r²SCAN predicts that K2Sr2NCl3 in R-3m has an E_form of -1.92 eV per atom.
r²SCAN gives BaPdGe in P213 an E_form of -0.83 eV per atom.
r²SCAN+U gives Li2CoO2(O2) in P-3m1 an E_form of -1.42 eV per atom.
r²SCAN predicts that Ba3 Cl3 Cs1 Si1 in Pm3̄m has an E_form of -1.82 eV per atom.
HSE06 predicts that Ba1 Cu1 F4 in Cmcm has an E_form of -2.95 eV per atom.
r²SCAN gives Pt4 Sb3 Sn6 Te3 in R3 an E_form of -0.42 eV per atom.
r²SCAN predicts that ordered La₂Sn₄.₅Ge₀.₅ in Amm2 has an E_form of -0.62 eV per atom.
r²SCAN gives Ca1 Ir2 P2 in I4/mmm an E_form of -0.85 eV per atom.
HSEsol predicts that Sr2PI in R-3m has an E_form of -1.60 eV per atom.
r²SCAN predicts that Ca1 Ni1 Si2 Y1 in Cmcm has an E_form of -0.68 eV per atom.
r²SCAN gives Ga9 Pd2 Th3 in Immm an E_form of -0.64 eV per atom.
r²SCAN+D4 predicts that thorium nitride chloride (ThNCl) in P4/nmm has an E_form of -2.51 eV per atom.
r²SCAN gives Al3 N5 Si1 Zn1 in P1 an E_form of -1.36 eV per atom.
r²SCAN predicts that Au8 Na2 Zn9 in R3̄m has an E_form of -0.23 eV per atom.
r²SCAN gives CZGeS (Cu₂ZnGeS₄) in P4̄2m an E_form of -0.17 eV per atom.
r²SCAN gives Zr2Hg3Ge2Te2 in I4/mmm an E_form of -0.58 eV per atom.
r²SCAN gives Cu6 P5 Sr2 in I4/mmm an E_form of -0.53 eV per atom.
r²SCAN predicts that V6AlGe in Pm-3 has an E_form of -0.28 eV per atom.
r²SCAN predicts that Ag2 Fe4 S5 Se2 in C2 has an E_form of -0.41 eV per atom.
r²SCAN+U predicts that F6 Fe2 Mg1 in P1 has an E_form of -2.96 eV per atom.
r²SCAN gives Al1 Cs3 O3 in C2/m an E_form of -2.08 eV per atom.
r²SCAN+rVV10 gives Br6 Cs2 K1 Y1 in P2₁/c an E_form of -2.12 eV per atom.
r²SCAN+U predicts that Br2 Cl3 Li3 Mn1 in Pm has an E_form of -1.76 eV per atom.
r²SCAN+rVV10 predicts that Co1 Cs2 Fe1 Se4 in C2 has an E_form of -0.87 eV per atom.